At the HSE06 level, KMg2RhSb3O11(OH) (space group P-1) shows a calculated band gap of 3.00 eV.
According to r2SCAN, Li3TaPd3S4 (space group P-43m) has a calculated band gap of 0.89 eV.
According to HSE06, barium manganese tin germanide (Ba9MnSn8Ge9) (space group R3m) has a calculated band gap of 0.07 eV.
At the HSE06 level, CuMgSbO4 (space group Imma) shows a calculated band gap of 0.69 eV.
At the G0W0 with spin-orbit coupling level, RbKPbSnBr2Cl4 (space group P21/m) shows a calculated band gap of 4.01 eV.
According to r2SCAN, Mg4In34CrSnN40 (space group Pm) has a calculated band gap of 0.31 eV.
According to HSE06, SrAgTiTaO6 (space group R3) has a calculated band gap of 3.33 eV.
According to HSE06, KAl2PSe2 (space group P-4m2) has a calculated band gap of 2.55 eV.
At the HSE06 level, lanthanum manganese oxide (La4Mn3O12) (space group Cmce) shows a calculated band gap of 1.63 eV.
At the HSE06 level, SO2 (space group Aea2) shows a calculated band gap of 4.31 eV.
According to HSE06, Li3Y7Ge2S8 (space group P1) has a calculated band gap of 0.68 eV.
At the HSE06 level, Al23SnB8N32 (space group P1) shows a calculated band gap of 1.90 eV.
Experiment gives InGaO3 (β-Ga2O3 type, C2/m) a band gap of 3.3 eV (approximate). According to HSE06, indium gallium oxide (InGaO3) (space group R3c) has a calculated band gap of 3.43 eV.
At the r2SCAN level, thulium rhodium phosphide (TmRh2P2) (space group I4/mmm) (remark: 4f levels left out) shows a calculated band gap of 0.00 eV.
At the HSE06 level, Ag15InSn7TcSe8S16 (space group P1) shows a calculated band gap of 0.94 eV.
At the HSE06 level, Ba2Gd3Bi3TeO13 (space group C2/m) shows a calculated band gap of 2.32 eV.
At the DD-RSH-CAM with spin-orbit coupling level, PbBAsO5 (space group P31) shows a calculated band gap of 6.35 eV.
At the r²SCAN+rVV10 level, Dy3CdO2(BH4)2Br4F (space group P3) (remark: 4f levels left out) shows a calculated band gap of 3.99 eV.
At the r²SCAN+rVV10 level, Sr4SiP4 (space group P-43n) shows a calculated band gap of 1.59 eV.
At the DD-RSH-CAM level, CO2 (space group R-3m) shows a calculated band gap of 12.20 eV.
According to HSE06, Ga5SbAs4 (space group Cmc21) has a calculated band gap of 0.51 eV.
According to G0W0 with spin-orbit coupling, rubidium scandium tin oxide (RbScSnO4) (space group Pm) has a calculated band gap of 5.21 eV.
At the r²SCAN+rVV10 level, intermetallic Rh2In3 (space group I4/mmm) shows a calculated band gap of 0.00 eV.
At the r2SCAN level, ruthenium gallium germanide (Ru2GaGe) (space group Fm-3m) shows a calculated band gap of 0.00 eV.
According to r2SCAN, titanium gallium germanide (TiGa2Ge) (space group I4/mmm) has a calculated band gap of 0.00 eV.
According to HSE06, Ag16PbBe8Ge7O32 (space group I-4) has a calculated band gap of 1.72 eV.
At the r2SCAN level, niobium ruthenium boride (Nb7Ru6B8) (space group P6/m) shows a calculated band gap of 0.00 eV.
At the r2SCAN level, manganese cobalt ruthenium boride (Mn2Co8Ru10B) (space group R-3m) shows a calculated band gap of 0.00 eV.
According to r²SCAN+D4, tantalum sulfide (Ta9S) (space group P4/mmm) has a calculated band gap of 0.00 eV.
According to HSE06, bismuth indium oxide (BiInO4) (space group P2/c) has a calculated band gap of 1.18 eV.
In experiments on GaAs0.25Sb0.75 (alloy, F-43m), the band gap is 0.68 eV (polycrystal, 300 K, optical). According to HSE06, Ga4Sb3As (space group P-43m) has a calculated band gap of 0.47 eV.
At the PBEsol level, 3R-CuAlO2 shows a calculated band gap of 1.95 eV.